Formula; Case; Theory; Remark; Result
H:Si(110) surface; reaction SnCl2(g) + H* → SnHCl2* (insertion in a surface bond) at a surface Si atom, 1.25 nm² surface cell; transition-state theory on HSE06-D3(BJ)//r2SCAN+rVV10 with a ωB97M-V cluster correction; not checked against measurements; "base-10 logarithm of the forward reaction rate (s⁻¹ per vacant site) for the gaseous reactant at 1 Torr and 400 °C -7.5; base-10 logarithm of the forward reaction rate (s⁻¹ per vacant site) for the gaseous reactant at 1 Torr and 600 °C -5.4; base-10 logarithm of the forward reaction rate (s⁻¹ per vacant site) for the gaseous reactant at 1 Torr and 800 °C -4.0; base-10 logarithm of the forward reaction rate (s⁻¹ per vacant site) for the gaseous reactant at 1 Torr and 1000 °C -3.1; common logarithm of the rate coefficient in s⁻¹ for reaction from the adsorbed state at T = 400 °C -0.5; common logarithm of the rate coefficient in s⁻¹ for reaction from the adsorbed state at T = 600 °C 2.5"
α-cristobalite SiO₂(101) with 4.9 ≡Si-OH per nm² (one OH per surface Si bearing it); etch step (*O)3SiF + HF(g) → (*O)2SiF2 + *OH (HF breaking the Si-O back bond, with a neighbouring group of the surface as the proton's relay), surface unit cell of 1.63 nm²; transition-state theory on RPBE//r2SCAN+rVV10; r2SCAN+rVV10 missed its lab check on barriers; "log10 of the rate per vacant site in s⁻¹ for barrier crossing from the gas phase, 1 Torr and 25 °C -28.4; log10 of the rate per vacant site in s⁻¹ for barrier crossing from the gas phase, 1 Torr and 250 °C -15.6; log10 of the rate per vacant site in s⁻¹ for barrier crossing from the gas phase, 1 Torr and 600 °C -8.8; log10 of the unimolecular rate constant in s⁻¹ at 25 °C, adsorbed state to transition state -23.5; log10 of the unimolecular rate constant in s⁻¹ at 250 °C, adsorbed state to transition state -8.4; log10 of the unimolecular rate constant in s⁻¹ at 600 °C, adsorbed state to transition state -0.5"